Calculated properties

Q: What does LDA give for Ag3AuSn4 [Pmma] (remark: doubtful: it includes the strain energy of another functional's geometry)?
A: The formation energy is -0.05 eV per atom.

Task: estimate the PBE+D3(BJ) result for Br4Sb [Cmmm] (remark: doubtful).
Answer: density of states within about 0.4 eV of the Fermi level 0.240 states/eV per atom

Task: estimate the r²SCAN result for Al3N4Y [P-43m].
Answer: calculated smallest direct gap 3.723 eV

Task: estimate the PBEsol result for As2BiHf3Ru3 [P3] (+4.5% equibiaxial strain in (0001)).
Answer: strain normal to the (0001) plane -4.675 %